First-principles data

With LAK on r2SCAN geometries, we obtain for a Ga atom (bonded to 4 O; 2.43 Å from the defect) at interstitial H (charge -1; as a hydroxyl; nearest metals Ga at 2.4 Å, Ga at 2.6 Å, Ga at 3.0 Å, Ga at 3.4 Å and Ga at 3.4 Å) in amorphous Ga2O3 (remark: such values missed their lab check; a learned potential made the glass; metals trap two of the electrons; includes a lasting rearrangement of the glass) a ⁷¹Ga C_Q of 15.3 MHz.